DFT results

When Zr substituting for Ti in TiTaN (space group P3m1) (25% Zr) is calculated with DFT (PBEsol), the mean density of states in a window of roughly ±0.4 eV centred on E$_F$ is 0.347 states/eV per atom. When NbMoO$_5$ (space group P4/nmm, #129) is calculated with DFT (PBEsol), the mean density of states in a window of roughly ±0.4 eV centred on E$_F$ is 0.309 states/eV per atom. We ran r2SCAN+rVV10 on a substitutional cobalt impurity at the platinum site (next to 6 Zn) in La$_2$Pt$_5$Zn$_5$ (space group Pmmm, #47) (1 in 10) and found that its mean density of states in a window of roughly ±0.4 eV centred on E$_F$ is 0.489 states/eV per atom. When a neutral Pd-on-Hf antisite in HfPdCu (space group P4/nmm) (24-atom cell) is calculated with DFT (PBEsol), the mean density of states in a window of roughly ±0.4 eV centred on E$_F$ is 0.471 states/eV per atom. When IrPt3Sb8 (space group R-3) is calculated with DFT (PBEsol), the mean density of states in a window of roughly ±0.4 eV centred on E$_F$ is 0.386 states/eV per atom. When Mn$_8$Co (space group I4/mmm, #139) is calculated with DFT (PBEsol) (remark: not the ground state; doubtful), the mean density of states in a window of roughly ±0.4 eV centred on E$_F$ is 1.501 states/eV per atom. When Ti$_3$Mn$_5$ (space group Im$\bar{3}$m, #229) is calculated with DFT (r2SCAN), the mean density of states in a window of roughly ±0.4 eV centred on E$_F$ is 0.821 states/eV per atom. We ran DFT (r2SCAN) on a neutral Sr vacancy in SrMg2Zn2In2 (space group R-3m) (49-atom cell) and found that its mean density of states in a window of roughly ±0.4 eV centred on E$_F$ is 0.287 states/eV per atom.